K3SbO3 in I-43m
functional: DFT (PBEsol)
remark: doubtful
hole conductivity effective mass (directional harmonic mean): 3.485 m_0